First-principles data

crystal  space group  case  functional  V/N [Å^3/atom]
monoclinic CuGaW₂O₈  C2/c  -2% biaxial strain in the (100) plane  PET-MAD-S 1.6 (machine-learned potential)  10.5